First-principles data

the reaction HCOOH* → COOH* + H* on Ru(10-15) precovered with 2.4 Me-amd per nm², 1.69 nm² cell, Me-amd: N,N'-dimethylacetamidinate by RPBE//rev-vdW-DF2 (remark: not checked against measurements) -> ΔrE for separately adsorbed species -0.69 eV
Si(110) with all other surface sites terminated by H, reaction I* + H* → HI(g) (recombinative desorption) at two bonded surface atoms (Si-I and Ge-H), 1.25 nm² supercell by RPBE//r²SCAN+rVV10 (remark: not checked against measurements) -> E(separated products) − E(initial state) 1.90 eV, surface reaction energy before desorption of the gaseous product 1.89 eV, energy change on desorption of the product molecule (adsorbed → gas) 0.01 eV
loss of N(CH3)2 from Al(N(CH3)2)2(EtCp)* to give Al(N(CH3)2)(EtCp)* and N(CH3)2* on the Al termination of Ni2Al3(10-11) by r²SCAN+rVV10//rev-vdW-DF2 (remark: this method puts whole depositions too far uphill; an adsorbate's ring lies on the surface, and has nearly left its metal) -> ΔrE for separately adsorbed species -0.22 eV
loss of one I atom from adsorbed HfNI3 to the Hf/N-terminated HfN(100) surface, leaving HfNI2* and I* by rev-vdW-DF2 (remark: this method puts whole depositions too far uphill) -> ΔrE for separately adsorbed species 0.21 eV
reaction [CH3][N]1[Si]2[N]([CH3])[C]12[CH3]* → cyclo[C(CH3)(NCH3)N(CH3)Si]* on Ni/Si-terminated NiSi(010) (axes b < a < c) by rev-vdW-DF2 (remark: not checked against measurements; a bond is so stretched that an adsorbate may be little more than its pieces) -> ΔrE for separately adsorbed species 0.26 eV
reaction Si3H8* + Br* → SiH3SiH2SiH2* + HBr* on Mo/Si-terminated tetragonal MoSi2(110) by optB88-vdW//rev-vdW-DF2 (remark: not checked against measurements; an adsorbate has partly split; a bond is so stretched that an adsorbate may be little more than its pieces) -> ΔrE for separately adsorbed species 1.21 eV
reaction Ti(CH3CH(CH2)O)* → Ti* + CH3CH(CH2)O* on Si/Ti-terminated C54-TiSi2(131) (axes a < b < c) by optB88-vdW//rev-vdW-DF2 (remark: this method puts whole depositions too far uphill) -> ΔrE for separately adsorbed species 0.49 eV
elementary step Al(hfac)(CH3)2* → Al(CH3)2* + hfac* on a Rh(100) slab, hfac: hexafluoroacetylacetonate by RPBE//rev-vdW-DF2 (remark: this method puts whole depositions too far uphill) -> ΔrE for separately adsorbed species 0.34 eV
reaction Ru(acac)2* → Ru(CH3C(O)CHC(CH2)O)(acac)* + H* on Al/Ru-terminated RuAl(110), acac: acetylacetonate by RPBE//rev-vdW-DF2 (remark: this method puts whole depositions too far uphill) -> ΔrE for separately adsorbed species 0.11 eV
HCOOH* → CHOH* + O* on EtCp-precovered Ir(111) (1.9 EtCp/nm²), surface cell area 1.61 nm² by rev-vdW-DF2 (remark: not checked against measurements) -> ΔrE for separately adsorbed species 0.19 eV
reaction Ni(iPr-amd)* → Ni* + iPr-amd* on Al-terminated NiAl(100), iPr-amd: N,N'-diisopropylacetamidinate by optB88-vdW//rev-vdW-DF2 (remark: this method puts whole depositions too far uphill) -> ΔrE for separately adsorbed species -0.35 eV
the reaction Cu(dmap)2* → Cu(dmap)* + dmap* on Al-terminated θ-CuAl2(001) precovered with 10.9 O per nm², 1.83 nm² cell, dmap: 1-dimethylamino-2-propoxide by r²SCAN+rVV10//rev-vdW-DF2 (remark: this method puts whole depositions too far uphill; the surface itself rearranges; the layer rearranges into a higher form than its reference, and a lower one may exist; an adsorbed state may be short-lived; it may split as it lands; the layer rearranges into a lower form than its reference; the layer has a lower arrangement that the search missed) -> ΔrE for separately adsorbed species -2.61 eV
loss of one H atom from a ligand of adsorbed Mo(acac)2 yielding Mo(CH3C(O)CHC(CH2)O)(acac)* and H* on Mo(111), acac: acetylacetonate by RPBE//rev-vdW-DF2 (remark: this method puts whole depositions too far uphill) -> ΔrE for separately adsorbed species -0.17 eV
the reaction SiH2I2* → SiH2I* + I* on Si-terminated CoSi2(111) precovered with 1.3 iPr-amd per nm², 1.49 nm² cell, iPr-amd: N,N'-diisopropylacetamidinate by r²SCAN+rVV10//rev-vdW-DF2 (remark: not checked against measurements) -> ΔrE for separately adsorbed species -1.78 eV
amorphous phase of Ta2O5, reaction Ta-O + HCl → Ta-Cl + H-O of one molecule with one Ta-O bond, attack at the Ta of one TaO6 unit, 1.87 Å bond taken as typical, leaving O shared by 2 Ta with a bridging angle of 135° by r²SCAN+rVV10 (remark: this method missed its lab check on reaction energies; a learned potential made the glass; other bonds change too; the search is unsure in glasses with a metal; the molecule splits at another bond first; the attacked bond doesn't fully break) -> ΔEr with respect to the isolated gas molecule and the empty glass host (exothermic if < 0) 1.00 eV
SiH3Cl(ads) → SiH3(ads) + Cl(ads) on WSi2(112) (tetragonal, Si termination, O precoverage 12.9 nm⁻²), surface cell area 1.24 nm² by optB88-vdW//rev-vdW-DF2 (remark: not checked against measurements; the surface itself rearranges; it may split as it lands; may include a further rebuilding of the surface) -> ΔrE for separately adsorbed species -0.50 eV
α-cristobalite SiO2(101) with single silanols (one OH per surface Si) at 4.9 per nm², reaction O-BEt2* + O3 → O-BEt(OOOEt)* (oxidant's insertion; following O-H* + BEt3 → O-BEt2* + C2H6; the grafted B is bonded to one O of the surface), 1.63 nm² surface cell by RPBE//r²SCAN+rVV10 (remark: not checked against measurements) -> reaction energy relative to the separated reactants -2.76 eV
elementary step CH2C(O)CHCHCHC* + O* → CH2C(O)CCHCHC* + OH* on Pt(111) by rev-vdW-DF2 (remark: not checked against measurements) -> ΔrE for separately adsorbed species 0.15 eV
hydroxyl-covered (0001) face of hexagonal La2O3 with an areal density of 10.0 OH nm⁻², reaction O-H* + O-ZrCl3* → (O)2ZrCl2* + HCl (later ligand exchange; following O-H* + ZrCl4 → O-ZrCl3* + HCl; the grafted Zr is bonded to one O and two OH of the surface), 1.20 nm² surface cell by RPBE//r²SCAN+rVV10 (remark: not checked against measurements) -> reaction energy to separated products at the most favourable site found 1.20 eV
β-Si3N4(0001) with 6.0 NH2 and 6.0 NH per nm², etch step (*N)2(*NH)Si(CH3) + HF(g) + H2O(g) → (*N)2SiF(CH3)···*NH2 + H2O(g) (HF adding across the Si-N back bond (to *NH), with H2O as the proton's relay), 1.50 nm² cell by rev-vdW-DF2//r²SCAN+rVV10 (remark: not checked against measurements) -> energy of the separated products relative to the separated reactants 0.61 eV, E(separated products) − E(separated reactants) at the best site found 0.42 eV, adsorbed product complex energy with respect to the isolated reactants -0.06 eV
reaction (Cp)* → cyclo[CCHCHCHCH]* + H* on Si-terminated MnP-type RhSi(011) (axes b < a < c) precovered with 12.6 Si per nm², surface cell area 1.58 nm² by RPBE//rev-vdW-DF2 (remark: not checked against measurements; the surface itself rearranges; the search may have missed a lower arrangement of the layer) -> ΔrE for separately adsorbed species -0.31 eV
SiBr* + H* → HBr* + Si* on Si-terminated HfSi(210) (axes b < c < a) by optB88-vdW//rev-vdW-DF2 (remark: not checked against measurements) -> ΔrE for separately adsorbed species 1.11 eV
HCN* → CH* + N* step on NbSi2(10-12) with Si termination and 2.0 N per nm² preadsorbed, surface cell area 1.53 nm² by optB88-vdW//rev-vdW-DF2 (remark: not checked against measurements; the surface itself rearranges; the search may have missed a lower arrangement of the layer) -> ΔrE for separately adsorbed species -0.76 eV
loss of one H atom from adsorbed CHCHCHCHCCH to the N/Ti-terminated TiN(100) surface, leaving CHCCHCHCHC* and H* by r²SCAN+rVV10//rev-vdW-DF2 (remark: not checked against measurements) -> ΔrE for separately adsorbed species 0.84 eV